Computed values

| Compound | Symmetry | Functional | Remark | Formation energy per atom [eV/atom] | observed |
|---|---|---|---|---|---|
| Sr2RuNbO6 | #87 | DFT (r2SCAN) | doubtful: it includes the strain energy of another functional's geometry | -2.69 | - |
| PtAuIn2Ge2 | R-3m | DFT (r2SCAN) | doubtful: it includes the strain energy of another functional's geometry | -0.22 | - |
| AlCu3 | Pmm2 | PET-OMat-S (machine-learned potential) | - | -0.16 | AlCu3 (phase not stated): formation enthalpy -16.8 kcal/mol (298 K) |
| AlH2F | P4/mmm | DFT (PBEsol) | - | -1.17 | - |